BaPb2O3 (C2/c) was studied in r2SCAN, where its average distance d_avg from Pb to the 3 nearest atoms equals 2.216 angstrom.